isolated F⁰–Se⁰ atom pair, lowest electronic state found, classical scattering, repulsive part of the potential, vs. center-of-mass energy; scalar-relativistic CCSD(T) (remark: not checked against measurements); momentum-transfer cross section (at 100 eV): 2.58 Å²; momentum-transfer cross section (at 300 eV): 1.59 Å²; momentum-transfer cross section (at 1000 eV): 0.754 Å²; momentum-transfer cross section (at 3000 eV): 0.339 Å²
isolated O⁰–As⁰ atom pair, lowest electronic state found, classical scattering, repulsive part of the potential, vs. center-of-mass energy; scalar-relativistic CCSD(T) (remark: not checked against measurements); momentum-transfer cross section (at 100 eV): 2.47 Å²; momentum-transfer cross section (at 300 eV): 1.46 Å²; momentum-transfer cross section (at 1000 eV): 0.680 Å²; momentum-transfer cross section (at 3000 eV): 0.305 Å²
an isolated pair of neutral Ar and Sr atoms, lowest electronic state found, classical scattering by the repulsive part of the potential, by centre-of-mass energy; scalar-relativistic ωB97M-V (remark: not checked against measurements); momentum-transfer cross section (at 100 eV): 4.54 Å²; momentum-transfer cross section (at 300 eV): 2.57 Å²; momentum-transfer cross section (at 1000 eV): 1.21 Å²; momentum-transfer cross section (at 3000 eV): 0.578 Å²
isolated Nb⁰–Tc⁰ atom pair, lowest electronic state found, classical scattering, repulsive part of the potential, vs. center-of-mass energy; scalar-relativistic MP2 (remark: not checked against measurements; less sure, as one determinant describes the pair poorly; far from CCSD(T), as second order isn't enough); momentum-transfer cross section (at 100 eV): 4.30 Å²; momentum-transfer cross section (at 300 eV): 2.96 Å²; momentum-transfer cross section (at 1000 eV): 1.74 Å²; momentum-transfer cross section (at 3000 eV): 0.917 Å²
isolated C⁰–Kr⁰ atom pair, lowest electronic state found, classical scattering, repulsive part of the potential, vs. center-of-mass energy; scalar-relativistic PBE0 (remark: not checked against measurements); momentum-transfer cross section (at 100 eV): 2.58 Å²; momentum-transfer cross section (at 300 eV): 1.43 Å²; momentum-transfer cross section (at 1000 eV): 0.632 Å²; momentum-transfer cross section (at 3000 eV): 0.267 Å²
isolated Br⁰–Tl⁰ atom pair, lowest electronic state found, classical scattering, repulsive part of the potential, vs. center-of-mass energy; scalar-relativistic CCSD(T) (remark: not checked against measurements); momentum-transfer cross section (at 100 eV): 5.23 Å²; momentum-transfer cross section (at 300 eV): 3.38 Å²; momentum-transfer cross section (at 1000 eV): 1.93 Å²; momentum-transfer cross section (at 3000 eV): 1.05 Å²
an isolated pair of neutral As and Cs atoms, lowest electronic state found, classical scattering by the repulsive part of the potential, by centre-of-mass energy; scalar-relativistic PBE0 (remark: not checked against measurements); momentum-transfer cross section (at 100 eV): 5.26 Å²; momentum-transfer cross section (at 300 eV): 3.22 Å²; momentum-transfer cross section (at 1000 eV): 1.76 Å²; momentum-transfer cross section (at 3000 eV): 0.917 Å²
isolated S⁰–Hg⁰ atom pair, lowest electronic state found, classical scattering, repulsive part of the potential, vs. center-of-mass energy; scalar-relativistic MP2 (remark: not checked against measurements); momentum-transfer cross section (at 100 eV): 4.19 Å²; momentum-transfer cross section (at 300 eV): 2.64 Å²
isolated Si⁰–Mo⁰ atom pair, lowest electronic state found, classical scattering, repulsive part of the potential, vs. center-of-mass energy; scalar-relativistic LDA (remark: not checked against measurements); momentum-transfer cross section (at 100 eV): 3.70 Å²; momentum-transfer cross section (at 300 eV): 2.23 Å²; momentum-transfer cross section (at 1000 eV): 1.09 Å²; momentum-transfer cross section (at 3000 eV): 0.523 Å²
isolated Li⁰–Ne⁰ atom pair, lowest electronic state found, classical scattering, repulsive part of the potential, vs. center-of-mass energy; scalar-relativistic PBE0 (remark: not checked against measurements); momentum-transfer cross section (at 100 eV): 1.17 Å²; momentum-transfer cross section (at 300 eV): 0.466 Å²; momentum-transfer cross section (at 1000 eV): 0.150 Å²; momentum-transfer cross section (at 3000 eV): 0.0455 Å²
isolated O⁰–Re⁰ atom pair, lowest electronic state found, classical scattering, repulsive part of the potential, vs. center-of-mass energy; scalar-relativistic MP2 (remark: not checked against measurements); momentum-transfer cross section (at 100 eV): 2.70 Å²; momentum-transfer cross section (at 300 eV): 1.72 Å²; momentum-transfer cross section (at 1000 eV): 0.921 Å²; momentum-transfer cross section (at 3000 eV): 0.449 Å²
an isolated pair of neutral Na and Ir atoms, lowest electronic state found, classical scattering by the repulsive part of the potential, by centre-of-mass energy; scalar-relativistic PBE0 (remark: not checked against measurements); momentum-transfer cross section (at 100 eV): 3.59 Å²; momentum-transfer cross section (at 300 eV): 2.19 Å²; momentum-transfer cross section (at 1000 eV): 1.13 Å²; momentum-transfer cross section (at 3000 eV): 0.567 Å²